Simulation summary

compound  space group  system  functional  remark  result
InGaAlP3  P3m1  -  GLLB-SC  -  directionally averaged hole effective mass (harmonic mean) 0.291 m0
Mg5Cd2O7  R-3m  -  optB88-vdW  doubtful  directionally averaged hole effective mass (harmonic mean) 0.987 m0
Cd2ZnSeTe2  P3m1  -  PBEsol  -  directionally averaged hole effective mass (harmonic mean) 0.140 m0; G_VRH 17.04 GPa; E_VRH 45.63 GPa; elastic stiffness constant C11 73.51 GPa; elastic stiffness constant C12 34.73 GPa
rutile SnO2  P4_2/mnm  -  LDA  -  directionally averaged hole effective mass (harmonic mean) 1.378 m0
orthorhombic ZnGeN2  Pna2_1  -  rev-vdW-DF2  -  directionally averaged hole effective mass (harmonic mean) 0.446 m0
TiGe3C4  P3m1  -  LDA  -  directionally averaged hole effective mass (harmonic mean) 0.527 m0
InGaY2N4  P-42m  -  PBEsol  -  directionally averaged hole effective mass (harmonic mean) 1.678 m0
CdLaScO4  I4mm  -  PBEsol  -  directionally averaged hole effective mass (harmonic mean) 1.140 m0
GeHfO4  F-43m  -  PBE  doubtful  directionally averaged hole effective mass (harmonic mean) 2.648 m0
Hf3Si3N8  Imm2  -  r2SCAN  -  directionally averaged hole effective mass (harmonic mean) 0.667 m0
NaLi6BiO6  R-3m  -  mBJ  doubtful  directionally averaged hole effective mass (harmonic mean) 1.380 m0
Si5GeN8  Pm  +2.4% [010] uniaxial strain, lateral dimensions fixed  PBEsol  -  directionally averaged hole effective mass (harmonic mean) 1.028 m0; E(ε) − E(0) 9.377 meV per atom; σ_uniaxial (tensile > 0) 11.50 GPa